Calculations on triclinic Fe₂Ge₈As₃P₅ [P1, triclinic] with PET-OMat-S (machine-learned potential) yield a formation energy of -0.11 eV per atom. With rev-vdW-DF2, we obtain for monoclinic Au₂RhSr₈ [C2/m, monoclinic] (remark: doubtful: it includes the strain energy of another functional's geometry) a formation energy of -0.38 eV per atom. Calculations on TaNb2W6Al3 [Immm] with GGA-PBEsol yield a formation energy of 0.14 eV per atom. With GGA-PBEsol, we obtain for hexagonal Bi₃TiBa [P6₃/mmc, hexagonal] a formation energy of -0.49 eV per atom.